Task: estimate the r2SCAN+rVV10 result for Ba2LaInS5 [Cmc21].
Answer: Ba root mean square displacement (1D RMSD) at 0 K 0.040 Å, La root mean square displacement (1D RMSD) at 0 K 0.037 Å, In root mean square displacement (1D RMSD) at 0 K 0.045 Å and S root mean square displacement (1D RMSD) at 0 K 0.055 Å